Computed values

formula; symmetry; theory; permittivity at 633 nm (ε1); permittivity at 633 nm (ε2)
Ni2Ca3Ge4; C2/m, monoclinic; r²SCAN; 0.36; 13
Ga3NiSr4; Pmm2, orthorhombic; r²SCAN; -3.6; 11
GaMgSrBa; F-43m, cubic; r²SCAN; -5.9; 19
Hf4C2SbAs; P-6m2, hexagonal; r²SCAN; -2.1; 17
Ga4Ir5W; P4/mmm, tetragonal; r²SCAN; -1.4; 17
InRhTiMg; P4mm, tetragonal; r²SCAN; 6.4; 20
AlGa2Zr; P4/mmm, tetragonal; r²SCAN; -4.4; 15
Cu2NiMg8; C2/m, monoclinic; r²SCAN; -23; 21